{"compound": "monoclinic BaW(PO4)2", "space_group": "#12", "method": "r²SCAN+U shifted to the HSE06 gap", "static refractive index n(0)": 1.79, "ion-clamped dielectric constant": 3.21, "n at 589 nm": 1.83, "static electronic birefringence": 0.063, "birefringence at a wavelength of 589 nm": 0.070, "direct absorption edge (α = 1 μm⁻¹) [eV]": 3.58}
{"compound": "cubic K2EuIO6", "space_group": "#225", "method": "HSE06 hybrid DFT", "calculated band gap [eV]": 2.77}
{"compound": "C8H18N10S2", "space_group": "P-1", "method": "r²SCAN+SOC", "spin-orbit-induced spin splitting in the valence band [meV]": 0.00, "valence-band spin-splitting constant [eV Å]": 0.00, "conduction band spin-splitting energy [meV]": 0.00, "conduction band spin splitting parameter αc [eV Å]": 0.00}
{"compound": "Ti4Ta2Nb2Mo", "space_group": "P-1", "method": "r2SCAN meta-GGA", "elastic stiffness C24 [GPa]": 0.7, "elastic stiffness C25 [GPa]": -2.3, "elastic stiffness C26 [GPa]": 1.0, "elastic stiffness C34 [GPa]": 3.2, "elastic stiffness C35 [GPa]": -1.5, "elastic stiffness C36 [GPa]": -3.0}
{"compound": "rhombohedral Cu2ZrBr6", "space_group": "#148", "method": "r²SCAN+rVV10", "E_f [eV/atom]": -1.00}
{"compound": "orthorhombic ScHf3N", "space_group": "#31", "method": "r2SCAN meta-GGA", "real part of the dielectric function at 633 nm": 0.80, "dielectric loss factor ε″ at 633 nm wavelength": 17}
{"compound": "CsAcSe2", "space_group": "R-3m", "method": "r²SCAN+rVV10", "hole eff. mass (ab plane) [m₀]": 1.3, "hole effective mass along c [m₀]": 2.5}
{"compound": "tetragonal CrRhPt2", "space_group": "#139", "method": "r2SCAN meta-GGA", "ρλ along the worst axis [×10⁻¹⁶ Ω m²]": 10.3}
{"compound": "monoclinic NaVTe2", "space_group": "#12", "method": "r²SCAN+rVV10", "absorptive part ε2 of the interband dielectric function averaged from 800 to 2500 nm": 6.6}
{"compound": "Y3O3Se", "space_group": "R-3", "method": "r2SCAN meta-GGA", "CBM effective mass [m₀]": 0.63}
{"compound": "triclinic Bi11O16(PO4)", "space_group": "#1", "method": "r2SCAN meta-GGA", "electron effective mass for density of states calculations [m₀]": 6.4, "NC (300 K) [per cm³]": 4.1e+20, "spacing of the two lowest CBs [eV]": 1.55, "effective mass of a hole (m*h) [m₀]": 7.4, "hole density-of-states effective mass [m₀]": 7.7, "NV (300 K) [per cm³]": 5.4e+20}
{"compound": "orthorhombic Ca3(PO4)2", "space_group": "#38", "method": "r2SCAN meta-GGA", "D_calc [g/cc]": 2.94, "observed": "Ca3(PO4)2 (β-TCP, R3c): density 3.066 g/cm³ (theoretical density from cell)"}
{"compound": "orthorhombic Zr3PdN", "space_group": "#63", "method": "r2SCAN meta-GGA", "real part of the dielectric function at 633 nm": -0.94, "dielectric loss factor ε″ at 633 nm wavelength": 21}
{"compound": "cubic ordered In0.75Al1.25O3", "space_group": "#230", "method": "r2SCAN meta-GGA", "K/G": 1.94, "speed of sound (longitudinal) [km s⁻¹]": 7.60, "transverse sound velocity [km s⁻¹]": 4.20, "average speed of sound [km s⁻¹]": 4.68, "T_Debye [K]": 639, "lower limit of lattice thermal conductivity [W/m·K]": 1.9}
{"compound": "orthorhombic Y2SiO4Se", "space_group": "#57", "method": "r2SCAN meta-GGA", "elastic stiffness C11 [GPa]": 208, "elastic stiffness C12 [GPa]": 79.1, "elastic stiffness C13 [GPa]": 57.4, "elastic stiffness C22 [GPa]": 228, "elastic stiffness C23 [GPa]": 67.0, "elastic stiffness C33 [GPa]": 215}
{"compound": "orthorhombic Tl2Fe3S4", "space_group": "#72", "method": "r2SCAN meta-GGA", "⟨V_Bader⟩(Tl) [Å3]": 27.8, "⟨V_Bader⟩(Fe) [Å3]": 12.1, "⟨V_Bader⟩(S) [Å3]": 25.6}